Computed values

According to PBEsol ΔSCF on r²SCAN+rVV10 geometries, a surface Rh atom (bonded to 9 Rh, and to C of the adsorbate; 0.1 Å above the adsorbate-free surface's top heavy atom) beside intact adsorbed HCHO on bare Rh(111) surface (adsorbed at a surface density of 1.01 × 10¹⁴ per cm²) has a core-level Rh 3d5/2 binding energy (from the Fermi level, calibrated to one measured line) of 306.96 eV and a core-level Rh 3d5/2 binding-energy shift (relative to the substrate's own line) of -0.25 eV.